Computed values

Sb4S3Se2Te (P3m1), uniaxial strain ∥ [1-100]: +0.75% by BEEF-vdW => volume per atom 29.3 Å3/atom
intermetallic Hf3Ti3Ru4Ir2 (P4/mmm) by DFT (r2SCAN) => volume per atom 15.8 Å3/atom
PtNb2Se6 (C2/m), at 2 GPa by rev-vdW-DF2 => calculated band gap 0.00 eV
In2NSb (P3m1) by DFT (r2SCAN) => formation energy from the elements 0.11 eV per atom